* Si–O bond-breaking reaction of the SiO2 model cluster Si(OSiH3)3-OH with HF and H3PO4 in water, 1 M pre-complexed etchant, +3 explicit H2O, associative route: PBE0-D3(BJ)/SMD//B3LYP-D4 (remark: this method missed its lab check; the change with temperature is unreliable) base-10 logarithm of the per-bond Eyring rate in s⁻¹ at 80 °C and a pre-associated etchant concentration of 1 mol L⁻¹ 2.4, base-10 logarithm of the per-bond Eyring rate in s⁻¹ at 160 °C and a pre-associated etchant concentration of 1 mol L⁻¹ 2.3
* reaction of aqueous NH3 with Si(SiH3)3-H (a cluster model of silicon) that breaks the Si-H bond, 1 M etchant, +3 explicit H2O, direct reaction, no adduct formed: ωB97M-V/C-PCM//B3LYP-D4 (remark: this method missed its lab check; the change with temperature is unreliable) log10 of the per-bond transition state theory rate in s⁻¹ at 80 °C in 1 M etchant -14.1
* oxidation by aqueous H2SO5 of the Si–Si bond in silicon modeled as a Si(SiH3)2(OH)–SiH3 cluster, stepwise oxidation mechanism, with 3 additional explicit waters, etchant as a preformed complex at 1 M: ωB97M-V/C-PCM//B3LYP-D4 (remark: this method missed its lab check; the change with temperature is unreliable) base-10 logarithm of the per-bond Eyring rate in s⁻¹ at 80 °C and a pre-associated etchant concentration of 1 mol L⁻¹ -3.4, base-10 logarithm of the per-bond Eyring rate in s⁻¹ at 130 °C and a pre-associated etchant concentration of 1 mol L⁻¹ -2.5
* the aqueous cleavage of the Ti-N bond of Ti(OH)3-NHTi(OH)3 (a cluster model of the oxidised surface of a nitride of Ti) by Cl⁻, 3 further explicit waters, etchant at 1 mol/L, a path on which the metal first binds the new group: PBE0-D3(BJ)/SMD//B3LYP-D4 (remark: this method missed its lab check; the change with temperature is unreliable; a lower path may exist; the metal has fewer neighbors than in many solids, so may react far more easily than its film; the metal may hold too few waters; ωB97M-V's barriers on metals are below measured ones; forms with a further bridge, which can be much lower, were left out) log10 of the per-bond transition state theory rate in s⁻¹ at 80 °C in 1 M etchant -2.4
* OH⁻-induced splitting of the B–O bond in the borosilicate glass model B(OH)F-OSi(OH)3 under aqueous conditions, extra explicit waters: 3, etchant: 1 M, mechanism: associative: r2SCAN-D4/SMD//B3LYP-D4 (remark: this method missed its lab check; the change with temperature is unreliable) log10 of the per-bond transition state theory rate in s⁻¹ at 80 °C in 1 M etchant 4.2
* the aqueous cleavage of the Si-Si bond of Si(OSiH3)(SiH3)2-SiH3 (a cluster model of silicon under its native oxide) by HF, 3 further explicit waters, etchant at 1 mol/L, associative path: ωB97M-V/C-PCM//B3LYP-D4 (remark: this method missed its lab check; the change with temperature is unreliable) log10 of the per-bond transition state theory rate in s⁻¹ at 80 °C in 1 M etchant -4.8
* the aqueous cleavage of the B-O bond of B(OH)2-OPO(OH)2 (a cluster model of borophosphosilicate glass) by OH⁻, 3 further explicit waters, etchant at 1 mol/L, associative path: LC-ωPBE-D3(BJ)/SMD//B3LYP-D4 (remark: this method missed its lab check; the change with temperature is unreliable) log10 of the per-bond transition state theory rate in s⁻¹ at 80 °C in 1 M etchant 8.8
* hydrolysis of the Si–Ge bond in the SiGe cluster model Si(GeH3)3-GeH3 by H2O in aqueous solution, +3 explicit H2O, pure H2O, direct, no adduct: ωB97M-V/C-PCM//B3LYP-D4 (remark: this method missed its lab check; the change with temperature is unreliable; rough, as its top isn't a saddle; ωB97M-V's barriers for Ge and SiGe are far above those from measured etch rates) log10 of the Eyring rate constant per bond (s⁻¹) in pure water at 80 °C -12.7, log10 of the Eyring rate constant per bond (s⁻¹) in pure water at 160 °C -9.3
* acid hydrolysis of the Si–O bond in Si(OH)3-OPO(OH)2 (a cluster model of phosphosilicate glass) by H3O⁺ in aqueous solution, extra explicit waters: 3, etchant: 1 M, mechanism: associative: ωB97M-V/C-PCM//B3LYP-D4 (remark: this method missed its lab check; the change with temperature is unreliable; probably too high, as the hydronium must stay beside the bond) log10 of the per-bond transition state theory rate in s⁻¹ at 80 °C in 1 M etchant 1.7, log10 of the per-bond transition state theory rate in s⁻¹ at 160 °C in 1 M etchant 1.5
* aqueous In(OH)F(H2O)-OIn(OH)2(H2O) + H3PO4 reaction (In–O cleavage, In2O3 cluster model), 3 additional explicit water molecules, 1 M etchant, pathway in which the metal first binds the incoming group: r2SCAN-D4/SMD//B3LYP-D4 (remark: this method missed its lab check; the change with temperature is unreliable; the metal has fewer neighbors than in many solids, so may react far more easily than its film; the metal may hold too few waters; ωB97M-V's barriers on metals are below measured ones; forms with a further bridge, which can be much lower, were left out) log10 of the per-bond transition state theory rate in s⁻¹ at 80 °C in 1 M etchant 6.4, log10 of the per-bond transition state theory rate in s⁻¹ at 160 °C in 1 M etchant 7.5
* Ge-Si bond oxidation in an aqueous medium with HOCl as the oxidizing agent (SiGe represented by a Ge(SiH3)(OH)2-SiH3 cluster), 1 M etchant, +3 explicit H2O, multi-step oxidation: LC-ωPBE-D3(BJ)/SMD//B3LYP-D4 (remark: this method missed its lab check; the change with temperature is unreliable; ωB97M-V's barriers for Ge and SiGe are far above those from measured etch rates) log10 of the per-bond transition state theory rate in s⁻¹ at 80 °C in 1 M etchant -1.0
* Si-O bond-breaking reaction of water with the borosilicate glass model Si(OH)3-OB(OH)2 in aqueous solution (aided by H3PO4), extra explicit waters: 3, etchant: 1 M, mechanism: associative: PBE0-D3(BJ)/SMD//B3LYP-D4 (remark: this method missed its lab check; the change with temperature is unreliable) log10 of the per-bond transition state theory rate in s⁻¹ at 80 °C in 1 M etchant 1.1, log10 of the per-bond transition state theory rate in s⁻¹ at 160 °C in 1 M etchant 1.2
* hydrolysis of the Si–Ge bond in the SiGe cluster model Si(SiH3)2(OH)-GeH3 by H2O in aqueous solution, +3 explicit H2O, pure H2O, direct, no adduct: LC-ωPBE-D3(BJ)/SMD//B3LYP-D4 (remark: this method missed its lab check; the change with temperature is unreliable; ωB97M-V's barriers for Ge and SiGe are far above those from measured etch rates) log10 of the Eyring rate constant per bond (s⁻¹) in pure water at 80 °C -1.9, log10 of the Eyring rate constant per bond (s⁻¹) in pure water at 160 °C -0.7
* the aqueous oxidation of the Si-Si bond of Si(SiH3)(OH)F-SiH3 (a cluster model of silicon) by HO2⁻, 3 further explicit waters, etchant at 1 mol/L, multistep oxidation: ωB97M-V/C-PCM//B3LYP-D4 (remark: this method missed its lab check; the change with temperature is unreliable) log10 of the per-bond transition state theory rate in s⁻¹ at 80 °C in 1 M etchant 7.2
* Si-O bond-breaking step in wet etching of Al silicate by aqueous H3PO4 (cluster model Si(OH)3-OAl(OH)2(H2O)), extra explicit waters: 3, etchant: 1 M, mechanism: associative: r2SCAN-D4/SMD//B3LYP-D4 (remark: this method missed its lab check; the change with temperature is unreliable; the metal has fewer neighbors than in many solids, so may react far more easily than its film; the metal may hold too few waters; forms with a further bridge, which can be much lower, were left out) log10 of the per-bond transition state theory rate in s⁻¹ at 80 °C in 1 M etchant 4.7, log10 of the per-bond transition state theory rate in s⁻¹ at 160 °C in 1 M etchant 5.4
* Si–Ge bond oxidation by peracetic acid in water (SiH2(GeH3)–GeH3 cluster model of SiGe), +3 explicit H2O, 1 M etchant, 1-step oxidation: PBE0-D3(BJ)/SMD//B3LYP-D4 (remark: this method missed its lab check; the change with temperature is unreliable; ωB97M-V's barriers for Ge and SiGe are far above those from measured etch rates) log10 of the per-bond transition state theory rate in s⁻¹ at 80 °C in 1 M etchant -4.2